First-principles data

AlZr3N in Cmcm, no. 63 was studied in HSEsol, where its average DOS within approximately ±0.2 eV of the Fermi level equals 0.398 states/eV per atom. Within vdW-DF-C09, Sn3AsO4F3 in R3 is found to have a directionally averaged hole effective mass (harmonic mean) of 2.215 m_0. V2MgF12 in I-42d, no. 122 was studied in PBE+U, where its maximum local spin moment equals 0.000 Bohr magnetons. LiYO2 in P63/mmc, no. 194 was studied in GW (G0W0@PBE), where its calculated direct band gap equals 4.987 eV.